Computed values

We ran r2SCAN meta-GGA on CaNi4Cu [F-43m] and found that its formation energy is 0.03 eV per atom.

We ran r2SCAN meta-GGA on Na2SO4 [Cmcm] and found that its formation energy is -1.97 eV per atom. Experimentally, Na2SO4 (Cmcm) has a formation enthalpy of -330.9 kcal/mol (III, 298 K).

When Ca2AlO3F [P4/nmm, tetragonal] is calculated with r2SCAN meta-GGA, the formation energy is -3.48 eV per atom.

When In2CrVO6 [R3, rhombohedral] is calculated with r2SCAN+U, the formation energy is -2.15 eV per atom.

When Sr5LaSe6 [C2/m, monoclinic] is calculated with r2SCAN+rVV10, the formation energy is -2.34 eV per atom.

We ran r2SCAN+rVV10 on ordered YTe0.5Se0.25S0.25 [P2/m, monoclinic] and found that its formation energy is -1.88 eV per atom.

When NbRhPdCu [I-4m2, tetragonal] is calculated with r2SCAN meta-GGA, the formation energy is -0.38 eV per atom.

When ordered Ta0.8Nb0.2Ru [P4/mmm, tetragonal] is calculated with r2SCAN meta-GGA, the formation energy is -0.35 eV per atom.

We ran r2SCAN meta-GGA on La8CoRuPt2 [P2/m, monoclinic] and found that its formation energy is -0.48 eV per atom.

When La3Pt5Zn6 [Pmmn, orthorhombic] is calculated with r2SCAN meta-GGA, the formation energy is -0.86 eV per atom.

When Ba3PdCu [P21/m, monoclinic] is calculated with r2SCAN meta-GGA, the formation energy is -0.23 eV per atom.

We ran r2SCAN meta-GGA on Zr2(PO4)2(SO4) [Cc] and found that its formation energy is -2.71 eV per atom.